Simulation summary

Sr<sub>2</sub>CaCu (space group P4mm) / GGA-PBEsol (remark: without LO-TO splitting) / top zone-centre optical mode: 163 cm⁻¹
yuanjiangite (AuSn), +2.4% biaxial strain in the (0001) plane / r²SCAN (remark: without LO-TO splitting) / top zone-centre optical mode: 166 cm⁻¹
Mg<sub>2</sub>C (space group Fm-3m), +3% biaxial strain in the (001) plane, other dimensions held / vdW-DF-cx (remark: without LO-TO splitting) / top zone-centre optical mode: 366 cm⁻¹
Cs2SrH4 (space group I4/mmm) / GGA-PBEsol (remark: without LO-TO splitting) / top zone-centre optical mode: 1097 cm⁻¹
AsNO (space group Cc) / GGA-PBEsol (remark: without LO-TO splitting) / top zone-centre optical mode: 954 cm⁻¹
PdAlTe<sub>4</sub> (space group C2/m), -2.4% biaxial strain in the (001) plane / PET-OMAD-S (machine-learned potential) (remark: without LO-TO splitting) / top zone-centre optical mode: 298 cm⁻¹
LiIrS<sub>2</sub> (space group R-3m) / GGA-PBEsol (remark: without LO-TO splitting) / top zone-centre optical mode: 339 cm⁻¹
Hf2SnSe6 (space group P-3m1) / rVV10 (remark: without LO-TO splitting) / top zone-centre optical mode: 244 cm⁻¹